Calculated properties

Within HSE06, the Zn_{Ga} defect in monoclinic ZnGaInO₄ [P2/m] (Ga and Zn ordered in rows, charge 0, spin 1/2, about Cs symmetry, nucleus: Zn with 5 O at 1.96 to 2.17 Å, 2.07 Å from the atom with the most spin, mean of 2 alike) is found to have a C_Q(⁶⁷Zn) of 19.3 MHz, a quadrupole asymmetry parameter of 0.29, a net unpaired spin inside the atomic Voronoi polyhedron of -0.002 electrons, a net s-electron spin within the atom's projector augmented-wave sphere of -0.003 electrons, a N_p↑ − N_p↓ in the atom's PAW sphere of -0.005 electrons and a d contribution to the site's PAW-sphere spin magnetisation of 0.005 electrons.